When 2L WSe2 (R-type, midpoint of the AbA BcB → AbA CaC path) (strain: +4% biaxial, stacking order: bottom → top, anions: uppercase) is calculated with r²SCAN+rVV10 (remark: not checked against measurements), the total energy relative to the AbA BcB configuration is 17.11 meV per unit cell and the d_int (distance between the layers' facing atomic planes) is 3.328 Å. When 2L MoSe2 (R-type, midpoint of the AbA BcB → AbA CaC path) (registry given bottom first, anions in caps) is calculated with RPA@PBEsol on r²SCAN+rVV10 geometries (remark: not checked against measurements; sensitive to the layer spacing, which this method didn't relax), the total energy relative to the AbA BcB configuration is 14.74 meV per unit cell.